Computed values

Task: estimate the DFT (r2SCAN) result for SnCdGe2As4 (I-4) (remark: doubtful: the cell and its end members may not have kept one structure).
Answer: mixing enthalpy with respect to I-42d CdGeAs2 and I-42d SnGeAs2 33.45 meV per atom